Zr4C2SbS in P-6m2, no. 187, neutral S vacancy (VS), 32 atoms/cell | PBEsol | DOS near EF (about ±0.4 eV): 0.412 states/eV per atom